First-principles data

WSi2 (space group I4/mmm), C11b, compression ∥ [110], all other σ_ij = 0
functional: r²SCAN
[001] lateral strain at a longitudinal compressive strain of 12%: 3.7 %
[001] lateral strain at a longitudinal compressive strain of 14%: 4.9 %

low quartz (SiO2), Hf substitutional on Si, charge 0, atom: O with 1 Si at 1.61 Å and 1 Hf at 1.92 Å, 1.9 Å from the defect
functional: r²SCAN
ground-state partial charge on oxygen from Bader analysis: -1.44 e
Bader charge difference Δq of O (defective minus pristine crystal): 0.18 e